Relaxed structures from a DFT study of N at the coincidence interface of Ir(111) with N-terminated WC-type TaN(0001)

They can include metastable forms and reference structures, such as a clean host or a free molecule. Learned potentials proposed many of the starting structures, and made any amorphous part.

A slab (Ir93N53Ta39), relaxed in r2SCAN with the first 42 atoms held:
185
Lattice="10.8748 0 0 -5.4374 9.4178 0 0 0 33.91" pbc="T T F"
Ta 2.518 2.429 13.333
Ta 5.437 3.144 13.303
Ta 8.373 3.817 13.319
Ta 0.431 4.548 13.342
Ta 3.359 5.335 13.327
Ta 6.307 6.026 13.291
Ta -1.634 6.714 13.327
Ta -3.7 8.926 13.334
Ta 4.614 0.254 13.359
Ta 7.546 0.942 13.377
Ta -0.363 1.655 13.379
Ta 1.271 7.481 13.382
Ta 4.24 8.224 13.37
N 5.052 4.891 14.431
N -2.933 5.482 14.431
N 1.413 1.151 14.546
N 4.171 2.059 14.496
N 7.041 2.669 14.458
N -0.926 3.288 14.507
N 2.119 4.188 14.505
N -0.013 6.172 14.508
N 3.01 7.044 14.493
N 6.004 7.678 14.458
N -2.02 8.349 14.47
N 9.274 0.473 14.604
N 0.789 9.212 14.569
Ir 5.238 0.463 16.293
Ir -0.283 5.341 16.341
Ir 3.671 7.456 16.347
Ir 2.227 0.54 16.417
Ir 7.886 0.484 16.431
Ir 10.448 0.524 16.398
Ir 3.841 2.701 16.404
Ir 6.597 2.845 16.402
Ir -1.568 2.986 16.433
Ir 2.414 5.045 16.368
Ir 5.122 5.132 16.416
Ir -3.023 5.276 16.419
Ir 6.372 7.576 16.43
Ir -1.763 7.695 16.357
Ir 1.035 7.58 16.478
Ir 1.052 2.857 16.555
N 5.05 4.839 5.007
N 5.04 4.82 6.153
N 9.223 0.5 6.517
N 1.267 1.19 6.508
N 4.194 1.93 6.496
N 7.151 2.666 6.496
N -0.792 3.371 6.506
N 2.129 4.08 6.494
N -2.9 5.534 6.486
N -0.005 6.278 6.535
N 2.963 7.01 6.505
N 5.855 7.727 6.493
N -2.049 8.471 6.529
N 0.873 9.141 6.543
Ta 8.382 3.862 7.448
Ta 4.661 0.263 7.528
Ta 7.519 0.959 7.527
Ta -0.392 1.685 7.49
Ta 2.543 2.414 7.456
Ta 0.467 4.607 7.516
Ta -1.694 6.77 7.517
Ta 1.29 7.43 7.536
Ta 4.209 8.195 7.467
Ta -3.728 8.898 7.511
Ta 5.488 3.043 7.565
Ta 3.286 5.328 7.569
Ta 6.359 6.094 7.558
N 5.042 4.82 8.985
N 9.226 0.468 9.097
N 1.281 1.198 9.088
N 4.235 1.907 9.099
N 7.117 2.61 9.1
N -0.811 3.364 9.085
N 2.101 4.122 9.099
N -2.904 5.573 9.088
N 0.037 6.265 9.113
N 2.925 6.979 9.11
N 5.908 7.719 9.095
N -2.065 8.441 9.106
N 0.865 9.169 9.121
Ta 5.46 3.13 10.447
Ta 8.388 3.845 10.441
Ta 6.296 6.026 10.44
Ta 4.627 0.23 10.476
Ta 7.559 0.947 10.484
Ta -0.391 1.675 10.471
Ta 2.534 2.409 10.452
Ta 0.437 4.573 10.468
Ta 3.368 5.305 10.455
Ta -1.642 6.751 10.462
Ta 1.278 7.477 10.488
Ta 4.21 8.198 10.463
Ta -3.734 8.931 10.464
N 5.034 4.828 11.833
N -2.901 5.532 11.834
N 9.241 0.463 11.904
N 1.287 1.202 11.87
N 4.201 1.931 11.863
N 7.132 2.627 11.856
N -0.819 3.349 11.867
N 2.103 4.102 11.859
N 0.029 6.263 11.885
N 2.946 7.002 11.879
N 5.887 7.722 11.852
N -2.054 8.447 11.866
N 0.862 9.169 11.914
Ir 2.422 2.054 18.638
Ir 5.156 2.053 18.586
Ir 7.866 2.094 18.605
Ir 1.046 4.442 18.623
Ir 3.783 4.392 18.592
Ir 6.495 4.429 18.581
Ir -1.67 4.474 18.61
Ir 2.399 6.745 18.591
Ir -3.053 6.805 18.591
Ir -0.339 6.806 18.604
Ir 5.098 6.754 18.591
Ir -4.44 9.128 18.623
Ir -1.695 9.15 18.572
Ir 1.053 9.143 18.603
Ir 3.757 9.12 18.612
Ir -0.323 2.086 18.654
Ir 1.047 1.291 20.845
Ir 3.768 1.277 20.81
Ir 6.478 1.28 20.814
Ir 9.192 1.286 20.831
Ir 2.411 3.635 20.812
Ir 5.128 3.635 20.815
Ir 7.839 3.644 20.815
Ir -0.314 3.66 20.834
Ir -1.682 6.008 20.829
Ir 1.046 5.995 20.83
Ir 3.757 5.987 20.813
Ir 6.476 5.995 20.813
Ir 2.395 8.347 20.81
Ir 5.103 8.345 20.826
Ir -3.035 8.35 20.826
Ir -0.317 8.354 20.833
Ir 5.128 0.496 23.044
Ir 7.839 0.495 23.044
Ir 3.766 2.86 23.042
Ir 6.48 2.859 23.043
Ir 2.391 5.217 23.045
Ir 5.119 5.204 23.04
Ir 7.839 5.216 23.044
Ir 3.759 7.559 23.035
Ir 6.482 7.56 23.05
Ir 2.411 0.512 23.057
Ir 10.557 0.496 23.068
Ir 1.051 2.86 23.061
Ir 9.194 2.856 23.054
Ir -0.317 5.208 23.06
Ir -1.684 7.578 23.063
Ir 1.037 7.567 23.068
Ir -0.303 2.074 25.234
Ir 7.814 2.062 25.238
Ir -1.664 4.435 25.235
Ir -3.02 6.792 25.241
Ir 5.101 6.762 25.236
Ir -4.384 9.147 25.234
Ir 3.755 9.128 25.225
Ir 2.42 2.082 25.253
Ir 5.12 2.075 25.272
Ir 3.763 4.426 25.27
Ir 6.447 4.408 25.276
Ir 1.036 4.472 25.287
Ir -0.318 6.784 25.293
Ir 2.347 6.777 25.285
Ir -1.64 9.114 25.291
Ir 1.01 9.092 25.295
Ir 1.072 1.307 27.417
Ir 3.796 1.293 27.379
Ir 6.44 1.278 27.384
Ir 9.204 1.299 27.415
Ir -0.35 3.608 27.392
Ir 7.853 3.606 27.386
Ir 2.423 3.674 27.376
Ir -1.808 5.922 27.382
Ir 3.733 5.961 27.381
Ir 6.454 6.027 27.386
Ir -3.085 8.339 27.395
Ir 5.13 8.348 27.414
Ir 2.515 8.415 27.384
